| crystal | symmetry | case | method | defect formation enthalpy ΔH<sub>f</sub> [eV] | experimental value |
|---|---|---|---|---|---|
| Ba3NiO4 | R-3 | neutral Ba vacancy, Ba-rich | r²SCAN+U | 6.47 | - |
| AgCu<sub>2</sub>TeO<sub>6</sub> | C2/c | neutral point defect V<sub>Cu</sub>, Cu-rich limit | r2SCAN | 3.01 | - |
| Ba<sub>2</sub>Y(CO<sub>3</sub>)<sub>2</sub>F<sub>3</sub> | Pbcn | neutral point defect V<sub>F</sub>, F-rich chemical potential, lattice site 4c, frac. coords. [0, 0.1, 0.25] | r2SCAN | 6.68 | - |
| AlB2-type HfB2 | P6/mmm | neutral B vacancy, B-rich | r2SCAN | 3.10 | - |
| 6H-perovskite Ba<sub>3</sub>YIr<sub>2</sub>O<sub>9</sub> | - | neutral point defect V<sub>Y</sub>, Y-rich limit | r2SCAN | 9.38 | - |
| NiCr2O4 | Ima2 | neutral Cr vacancy, site 4a at 0 0 0.5, Cr-rich | r²SCAN+U | 6.53 | - |
| Ag<sub>2</sub>GeO<sub>3</sub> (silver metagermanate) | P2<sub>1</sub>2<sub>1</sub>2<sub>1</sub> | neutral point defect V<sub>Ag</sub>, under Ag-rich growth conditions, 4a site at x = 0.02, y = 0.1, z = 0.27 | r2SCAN | 0.91 | - |
| alpha-aluminum | - | neutral point defect V<sub>Al</sub>, Al-rich limit | r2SCAN | 0.74 | Al (Fm-3m): vacancy formation energy = 0.7 eV (approximate value) |
| SrV2(P2O7)2 | P-1 | neutral O vacancy, site 2i at 0.2 0.44 0.65, O-rich | r²SCAN+U | 4.67 | - |
| A15 V<sub>3</sub>Al | - | neutral point defect v<sub>V</sub>, V-rich limit | r2SCAN | 2.48 | - |
| CrB<sub>4</sub> (chromium tetraboride) | Pnnm | neutral point defect V<sub>B</sub>, 4g position, fractional coordinates 0.23, 0.68, 0, B-rich chemical potential | r2SCAN | 2.53 | - |
| Mn3Ni5 | Cmmm | neutral Mn vacancy, site 2a at 0 0 0, Mn-rich | r2SCAN | 2.25 | - |
| ordered Mg<sub>0.125</sub>Zn<sub>0.875</sub>O | P3m1 | neutral point defect V<sub>O</sub>, 3d position, fractional coordinates 0.5, 0.5, 0.38, O-rich chemical potential | r2SCAN | 4.11 | - |
| ordered Ba<sub>0.2</sub>Sr<sub>0.8</sub>O | C2/m | neutral point defect V<sub>Ba</sub>, Ba-rich limit | r2SCAN | 7.44 | - |
| alpha-germanium monoselenide | Pnma | neutral point defect V<sub>Se</sub>, Se-rich limit | r²SCAN+rVV10 | 2.46 | - |
| intermetallic LuMn<sub>4</sub>Al<sub>8</sub> | I4/mmm | neutral point defect V<sub>Mn</sub>, Mn-rich limit | r2SCAN | 1.87 | - |